| Crystal | Space group | Method | Atomic volume [Å3/atom] |
|---|---|---|---|
| NiSiP | #216 | r2SCAN | 13.6 |